Zn2HfGeO6 (R3, #146) / SevenNet-l3i5 (machine-learned potential) / E_f -2.1 eV/atom
PbSiC2 (R3m, #160) / LAK / E_f 0.9 eV/atom